bare rutile-phase SnO₂(110) slab, ligand transfer O* + SiF4 → O-SiF3* + F*, which hands F to a top Sn atom (originally bonded to 5 O), 1.29 nm² surface cell by r2SCAN+rVV10 (remark: sensitive to the slab's thickness) → F-Sn distance at the transition state (a bond that the reaction forms) 2.13 Å, Si-O distance at the transition state (a bond that the reaction forms) 1.81 Å, Si-F distance at the transition state (a bond that the reaction breaks) 1.78 Å, lower bound on the transition state's imaginary frequency 44 cm-1